Simulation summary

We ran HSE06 on r2SCAN+rVV10 geometries on layered hexagonal (held flat) AlN with Mg on 25% of the cation sites and Hf on 25% of the cation sites, with the dopants filling whole columns along c (fully relaxed Al₂₄Mg₁₂Hf₁₂N₄₈ supercell) (remark: not checked against measurements) and found that its relative energy with respect to the wurtzite phase is 54.0 meV per formula unit.

We ran DFT-LDA on the layered hexagonal polymorph of AlN (kept unbuckled) with magnesium on 6.25% of the metal sites and 2.08% of the nitrogen sites vacant for charge balance (fully relaxed, single Al₄₅Mg₃N₄₇ SQS) (remark: not checked against measurements) and found that its relative energy with respect to the wurtzite phase is 121.4 meV per formula unit.

When rock salt ZnO with Na on 8.33% of the cation sites and Al on 8.33% of the cation sites (stress-free, one quasi-random Zn40Na4Al4O48 cell) is calculated with GGA-PBEsol (remark: the same calculation in r2SCAN+rVV10 missed its lab check), the relative energy with respect to the wurtzite phase is 120.0 meV per formula unit.

When zincblende GaN with 25% Cr cation substitution (fully relaxed, single Ga₃₆Cr₁₂N₄₈ SQS) is calculated with DFT-LDA (remark: not checked against measurements; a structure has almost no gap, so the k-mesh may be too coarse), the relative energy with respect to the wurtzite phase is -26.9 meV per formula unit.